[RPBE] molybdenum (Mo) (space group #229), (112)[11-1] shear loading, all other σij = 0 (remark: past the first instability in r2SCAN): true stress in shear at 28% strain = 19.0 GPa, true stress in shear at 31.5% strain = 19.8 GPa, true stress in shear at 35% strain = 20.4 GPa, true stress in shear at 38.5% strain = 20.1 GPa, true stress in shear at 42% strain = 18.1 GPa
[B3LYP-D4/C-PCM] intermediate species in Ga–N bond rupture via HF attack on GaCl2(H2O)-NH2 (a molecular model of GaN) in aqueous medium, 3 further explicit waters, etchant at 1 mol/L, a path on which the metal first binds the new group; at this point: with the bond whole and a new group other than water on the metal: internuclear distance of the scissile Ga–N bond to the leaving group = 1.958 Å, length of the new Ga-F bond = 1.833 Å, new bond–leaving group bond angle = 105 °
[r²SCAN] low-density non-crystalline InGaZnO4 (mass density 5.24 g/cm³), In atom (bonded to 5 O; 3.67 Å from the defect) at interstitial H (charge -1; as H on metal; nearest metals Ga at 1.6 Å, Ga at 1.8 Å, Ga at 2.6 Å, Zn at 2.7 Å and Zn at 3.4 Å) (remark: such values missed their lab check, which had only other elements; a learned potential made the glass; usually not the lowest form at this charge): ¹¹⁵In C_Q = -292 MHz, electric field gradient asymmetry parameter = 0.09
[harmonic transition-state theory on rev-vdW-DF2] CHOH* → CH* + OH* on Si-terminated RhSi(011) (MnP type, lattice parameters b < a < c) (remark: this method missed its lab check on barriers): log10(kf/s⁻¹) at 200 °C = 7.7, log10(kf/s⁻¹) at 300 °C = 8.5, log10(kf/s⁻¹) at 400 °C = 9.1, common logarithm of the rate constant of the back reaction in s⁻¹ per site, at 300 °C and unit coverages = 0.7
[DD-PBE0 on HSE06 geometries] α-quartz SiO2 (space group P3221), Au on Si's site, charge 0, spin 1/2, about C1 symmetry, nucleus: O with 1 Si at 1.61 Å and 1 Au at 1.92 Å, part of the defect, 2.64 Å from the atom with the most spin: isotropic hyperfine parameter a for ¹⁷O = -2.43 MHz, ¹⁷O dipolar hyperfine coupling T (A∥ = a_iso + 2T) = -1.58 MHz, ¹⁷O quadrupole coupling constant = -8.57 MHz, site spin magnetisation (Voronoi-cell integration) = 0.001 electrons
[HSE] non-crystalline Ga-Zn oxide of metal composition Ga:Zn = 1:5, O vacancy holding one H (charge 0; as H on metal; the missing O was bonded to 2 Ga and 1 Zn; nearest metals Ga at 1.9 Å, Ga at 2.0 Å, Ga at 2.5 Å, Zn at 2.5 Å and Zn at 3.1 Å) (remark: not checked against measurements; a learned potential made the glass): excess energy over the mean of the next higher and next lower charge states (positive means never the ground state) = 1.28 eV
[HSE06 on r²SCAN geometries] amorphous Ga2O3, Ga atom (bonded to 5 O; 2.41 Å from the defect) at interstitial H (charge -1; as a hydroxyl; nearest metals Ga at 2.4 Å, Ga at 2.4 Å, Ga at 2.8 Å, Ga at 3.0 Å and Ga at 3.3 Å) (remark: such values missed their lab check; a learned potential made the glass; metals trap two of the electrons, and in HSE06 such forms are almost never as stable as charge +1; includes a lasting rearrangement of the glass): C_Q(⁷¹Ga) = 20.6 MHz
[rev-vdW-DF2] dissociation of adsorbed NH2 into adsorbed NH and H on Rh(211): length of the breaking N-H bond in the transition state = 1.55 Å, TS imaginary mode frequency with a frozen slab (absolute value) = 1184 cm⁻¹, net Bader charge of the adsorbate at the transition state = -0.44 e, zero-point vibrational energy correction to the forward reaction barrier = -0.26 eV
[r²SCAN ΔSCF on r²SCAN+rVV10 geometries] bare CoSi2(111), ending in a Si-Co-Si trilayer, C atom (bonded to O and S, and to Co of the surface) of intact adsorbed COS, coverage 0.91 per nm² (remark: its lab check passed, but had no case like this; at best metastable, as a reacted form is lower): C 1s binding energy (referenced to the Fermi level, calibrated to one measured line) = 285.54 eV
[rev-vdW-DF2] solid Zr(C17H33N2Si2)(Me) (C17H33N2Si2 has SMILES CC(C)(C)[N-][Si](C)(C)c1ccc[c-]1[Si](C)(C)[N-]C(C)(C)C), molecular crystal, SG P21/c, 4 f.u./primitive cell: mean Zr-N bond length = 2.114 Å, mean Zr-C bond length = 2.478 Å, intermolecular d_min(C···H) = 2.59 Å, shortest intermolecular H···H distance = 2.17 Å, shortest intermolecular C···C distance = 3.59 Å
[HSE06-D3(BJ)//r²SCAN+rVV10] amorphous Si3N4 with 4.3 NH2 and 4.3 NH per nm², reaction N-H* + MoCl5 → N-MoCl4* + HCl at a full inhibitor layer of acetic acid (bound by AcOH + NH2* → C2H3O2* + NH3; 4.3 per nm²), less one molecule per cell,, 1.16 nm² cell (remark: not checked against measurements; its edge-sharing tetrahedra may be unusually reactive; one patch of a glass that a learned potential made; the by-product is still bonded; the slab has a lower form): reaction energy from separated reactants to an intermediate with the byproduct still bound = -1.49 eV
[HSE06-D3(BJ) on r²SCAN+rVV10 geometries] one He atom on free-standing pristine monolayer 1T-PtSe2, bound by physisorption: theoretical E_LUMO − E_HOMO at Γ (48 sheet atoms per periodic cell) = 1.93 eV
[GGA-PBEsol] wurtzite GaN containing 16.7 at.% boron relative to total cations, (0001) film, biaxial strain ε = -2%, one quasi-random cation arrangement in a Ga40B8N48 cell (remark: the same calculation in r2SCAN+rVV10 missed its lab check): basal-plane high-frequency permittivity ε∞,11, 3 ∥ c = 5.63, electronic contribution-only relative permittivity ε∞,33, 3 ∥ c = 6.12
[HSE06 on r²SCAN+rVV10 geometries] m-HfO2 (100) slab in vacuum (P21/c, 6 cation layers), in-plane cell optimized, areas taken as A0 (as cut), no surface passivation (remark: not checked against measurements): surface energy per unit area (mean of both faces) = 1.82 J m-2, relative energy ΔE referenced to monoclinic P21/c bulk = 514.6 meV per cation, size of the vacuum-level shift from one face to the other = 0.00 eV
[a collision-limit estimate on PBE0-D3(BJ)] gas-phase reaction TaCl3(OH)2 → TaCl2(OH)2 + Cl (remark: not checked against measurements): upper limit of log10 k∞ (k∞ in s⁻¹) at 200 °C = -25.8, upper limit of log10 k∞ (k∞ in s⁻¹) at 300 °C = -18.3, upper limit of log10 k∞ (k∞ in s⁻¹) at 400 °C = -13.0
[r²SCAN+rVV10] HF adsorbed on amorphous Al2O3 with 7.2 OH per nm², coverage 0.90 per nm², reacted: split into F (on Al) and H (on O), 1 F-H bond opened (remark: not checked against measurements; one small patch, and a learned potential made the glass; the surface is metastable, as it has a lower form; other products may be lower): E_ads for reactive adsorption from the gas phase (negative if exothermic) = -1.10 eV
[r²SCAN+rVV10] BPSG dielectric containing three boron and two phosphorus atoms per 14 silicon atoms (represented by Si28B6P4O75), reaction P-O + H2 → P-H + H-O of one molecule with one P-O bond, at one 1.57 Å bond picked as typical, with the attacked P bonded to 4 O, and the leaving O to 1 P and 1 Si at an angle of 128° to the bond, before the molecule comes (remark: the glass is a bond-switching model): Bader charge on the attacked P atom = 3.76 e, q_Bader(leaving O) = -1.60 e
[ωB97X-D3(BJ)] gaseous TiF4(NH3), name: amminetetrafluorotitanium: Hirshfeld charge of the titanium atom = 0.70 e, net charge on each F atom from Hirshfeld population analysis = -0.24 e, net Hirshfeld charge on coordinated NH₃ = 0.27 e
[ωB97M-V/SMD//B3LYP-D4] the aqueous cleavage of the Si-O bond of Si(OH)-O at a corner of the prism Si6O9, on the edge between its two triangles, whose other corners bear H (a cluster model of SiO2) by OH⁻, 3 further explicit waters, etchant at 1 mol/L, associative path (remark: this method missed its lab check): ΔE‡_elec(gas) contribution to ΔG‡ (25 °C) = 50.0 kJ mol⁻¹, continuum solvation contribution to the Gibbs energy of activation at 25 °C = 12.9 kJ mol⁻¹, zero-point energy contribution to the Gibbs free energy of activation at 25 °C = -2.1 kJ mol⁻¹, ΔH_therm contribution to ΔG‡(25 °C) = -4.3 kJ mol⁻¹, entropic component of the activation free energy (−TΔS, 25 °C) = 10.7 kJ mol⁻¹
[GGA-PBEsol] polar orthorhombic (Pca21) HfO2 with Ce on 12.5% of the cation sites, with the dopants clustered on neighbouring sites, stress-free, Hf28Ce4O64 cell, uniform polarization reversal with oxygen crossing the cation planes, through Pbcm (remark: the same calculation in r2SCAN+rVV10 missed its lab check; real films switch at far lower fields): intrinsic coercive field for forward switching, from the steepest slope of the energy path = 18.7 MV/cm, intrinsic Ec from the steepest slope of the path (backward) = 19.1 MV/cm
[r²SCAN] titanium nitride (TiN) (space group #225), tensile axis ∥ [211], all other σij = 0 (remark: this method missed its lab check): ideal tensile strength (ITS, first local maximum in true stress) = 41.6 GPa, ideal strength normalized by Young's modulus = 0.086
[B3LYP-D4/C-PCM with no outer waters] aqueous [AsO2(HO2)2(OH)]²⁻, trigonal bipyramidal, singlet, ligand bound by 2 O, protonated at O ×2; ligand, in any protonation state: peroxide: shortest arsenic–ligand oxygen bond distance = 1.942 Å, longest bond length from As to the ligand's O = 1.971 Å, arsenic–oxo bond distance = 1.689 Å, As–OH distance = 1.810 Å
[r²SCAN ΔSCF] tungstenite (tungsten disulfide) (space group #194), Cl_{S}, 2H polytype, at the measured lattice, charge +1, atom: W with 5 S at 2.39 to 2.40 Å and 1 Cl at 2.47 Å, 2.5 Å from the defect (remark: such values missed their lab check, which had only other elements): change in tungsten 4f binding energy from its perfect-crystal value = 0.67 eV, initial-state W 4f binding-energy shift with respect to the pristine crystal = 0.71 eV, screening contribution to the W 4f binding-energy shift with respect to the pristine crystal = -0.04 eV
[TASK on r²SCAN+rVV10 geometries] 2H-MoS2 (P63/mmc) substitutionally doped with phosphorus to 7.7×10²⁰ cm⁻³ (2.08% of the sulfur sites), bulk layered structure, periodically repeated neutral impurities, r2SCAN+rVV10 lattice of the pure host, spin-orbit coupling not included (remark: the same calculation in HSE06 missed its lab check): Drude effective mass of the pure host with as many valence-band holes on a homogeneous negative background = 0.824 m0, bare plasma frequency ωp of the pristine host at equal hole density in a uniform neutralising background = 1.13 eV
[GGA-PBEsol] beryllium- and zirconium-codoped wurtzite AlN, with 8.33% and 8.33% of cation sites occupied, respectively, zero stress, one Al40Be4Zr4N48 special quasirandom structure (SQS), single-domain (remark: not checked against measurements): second-order elastic constant C11 = 340 GPa, second-order elastic constant C12 = 137 GPa, second-order elastic constant C13 = 119 GPa, second-order elastic constant C33 = 284 GPa, second-order elastic constant C44 = 100 GPa
[RPBE] the asymmetric 44.4° grain boundary (1 -11 5)/(-1 -1 1) (Σ21) in fluorite NiSi2 (remark: not checked against measurements): grain boundary formation energy = 0.88 J m-2
[PBEsol on r²SCAN+rVV10 geometries] a shorted capacitor of polar (Pca21) Hf0.5Zr0.5O2 (001) between W(110) electrodes, 8 cation planes thick, ordered alloy, bcc W strained to fit the film, abrupt single-domain model, polarization counted from cubic fluorite, with 1/2 O removed for each outermost cation at its top interface, polarized away from the top interface (remark: not checked against measurements): change in the top electron barrier on going from the stoichiometric to the off-stoichiometric interface = 0.00 eV
[r²SCAN on HSE06 geometries] HfZrO4 (space group Pc), Ti on Hf's site, polar orthorhombic phase, Hf and Zr in alternate (001) planes, charge +1, spin 1/2, about C1 symmetry, nucleus: O with 2 Hf at 2.02 to 2.20 Å and 1 Zr at 2.15 Å, 5.08 Å from the atom with the most spin (remark: a lower, rearranged state exists): ¹⁷O quadrupole coupling constant = 1.58 MHz, site spin magnetisation (Voronoi-cell integration) = 0.022 electrons
[LC-ωPBE-D3(BJ)/SMD//B3LYP-D4] the aqueous cleavage of the Ge-Si bond of Ge(SiH3)F2-SiH3 (a cluster model of SiGe) by HF2⁻, 3 further explicit waters, etchant at 1 mol/L, associative path (remark: this method missed its lab check): relative Gibbs energy of intermediate 3 (adduct, 25 °C, separated reactants = 0) = 81.7 kJ mol⁻¹, ΔG(isolated reactants → Ge–Si cleavage TS4) at 25 °C = 161.8 kJ mol⁻¹, Gibbs energy of the fourth intermediate relative to the separated reactants (with the bond broken and a new group on the center, 25 °C) = 148.7 kJ/mol, relative free energy of the product complex (PC) at 25 °C, with the sum of the isolated reactants set to zero = -21.2 kJ mol⁻¹
[r²SCAN+rVV10] hydrogenated amorphous silicon carbonitride (SiCN:H) with 39% H (modelled as Si36N22C28H54), reaction Si-N + CH3OH → Si-OCH3 + H-N of one molecule with one Si-N bond, at one 1.79 Å bond picked for a low product, with the attacked Si bonded to 4 N, and the leaving N to 3 Si at angles of 112° and 127° to the bond, with the molecule beside it, before it reacts (remark: the glass is a bond-switching model): Si–N distance (attacked atom to leaving atom) = 1.78 Å, interatomic distance from the attacked Si center to the O of the reacting molecule = 5.46 Å, distance between the O of the molecule and the transferred H = 0.97 Å, leaving N–transferred H separation = 4.86 Å
[scalar-relativistic r²SCAN] pair of neutral H and O atoms in vacuum, lowest state found, E_int/Vnn, with Vnn the nuclear repulsion energy (remark: not checked against measurements): interatomic screening function at 0.6 Å separation = 0.0239, interatomic screening function at 0.7 Å separation = -0.00638, interatomic screening function at 0.8 Å separation = -0.0249
[r²SCAN+rVV10] Ba-doped polar orthorhombic Hf0.25Zr0.75O2 (Pca2₁) with Ba on 6.25% of cation sites and charge-compensating vacancies on 3.12% of O sites, fully relaxed, single Zr23Hf7Ba2O62 SQS: average Bader charge of Ba = 1.54 e, average Bader charge of Zr = 2.68 e, average Bader charge of Hf = 2.72 e, average Bader charge of O = -1.35 e